Compound, Space group, Method, Result
Li2CaMgAs2, "F-43m, No. 216", HSE06 hybrid DFT, calculated minimum direct band gap 2.14 eV; crystal density 2.85 g/cc
TiCr2In, "I4/mmm, No. 139", r2SCAN meta-GGA, largest site-resolved magnetic moment 2.58 μ_B; magnetization 0.00 T; unsigned degree of spin polarisation at EF 0.00 %